Computed values

Zn2InAlO5 [P6_3/mmc], -1% isotropic strain within the (0001) plane; r²SCAN+rVV10; V/N: 11.1 Å^3/atom